DFT results

At the GFN1-xTB (tight binding) level, B3InN4 (Cm, No. 8) (remark: doubtful: it relaxed to a cell whose proportions differ from the given one's by over 8%) shows an average volume per atom of 12.0 A^3/atom. According to PBEsol+DMFT, FeLa2O4 (Fmmm, No. 69) has a max. long-lived d moment (PM state) of 3.672 μ_B and a maximum instantaneous local moment of a d shell of 3.725 μ_B. At the r²SCAN level, AuCu4U (F-43m, No. 216) (uniaxial strain ∥ [001]: +0.8%) (remark: not the ground state) shows a magnetic moment per atom of 0.43 μB/atom. At the HISS level, AgMgZr (P4/nmm, No. 129) shows a density of states N(E) averaged over approximately E_F ± 0.2 eV of 0.267 states/eV per atom. According to PET-OMAD-S+D3(BJ) (machine-learned potential), Be2Cd3Se4Te (R3m, No. 160) has a shear modulus (VRH average) of 18.65 GPa, a VRH-averaged elastic modulus E of 50.46 GPa, a C11 of 73.75 GPa, a C12 of 38.87 GPa, a C13 of 44.07 GPa and a C33 of 131.9 GPa. At the PBEsol+DMFT level, TaW2Ru (Fm-3m) (on the lattice of TaW2Ag) shows a max. long-lived d moment (PM state) of 0.163 μ_B, a maximum instantaneous local moment of a d shell of 1.587 μ_B and a quasiparticle mass enhancement factor m*/m_b of 1.072. According to GGA-PBEsol, Co4Al2Si3Ge (Cm) has an average volume per atom of 12.3 A^3/atom. At the PET-OMat-S (machine-learned potential) level, GePt2Si (P4/nmm, No. 129) shows a C44 of 52.38 GPa and a ν (Hill average) of 0.365. At the r2SCAN+rVV10 level, Br5HfIIn2 (I4mm, No. 107) shows an effective mass of electrons of 1.05 m_e. According to M11-L, CaN4Sr (C2, No. 5) (P = 8 GPa) has a calculated band gap of 0.00 eV. According to r²SCAN, BiVCl6 (R-3) has a unit cell dimension a of 6.330 angstrom, a unit-cell edge length c of 17.33 angstrom, a mass per unit volume of 3.915 g cm⁻³, a mean NN distance of 2.432 angstrom, a shortest bond length from Bi to its first coordination sphere of 2.739 angstrom and a longest Bi bond length in the first coordination shell of 2.739 angstrom. According to HSE06, GeNb2Si2Ti3V (Amm2, No. 38) has a calculated band gap of 0.00 eV. According to PET-OMAD-S+D3(BJ) (machine-learned potential), scandium thiophosphate (P-1, No. 2) has an average volume per atom of 19.8 A^3/atom. According to r²SCAN, LaLu2O7Ta (Cmcm, No. 63) has an average volume per atom of 13.4 A^3/atom. At the PET-OMAD-S+D3(BJ) (machine-learned potential) level, Mg2Al2Se3Te2 (P-3m1) shows an average volume per atom of 24.4 A^3/atom. At the r²SCAN level, In3Ga4AlAs8 (Pm) shows an effective mass of electrons of 0.04 m_e.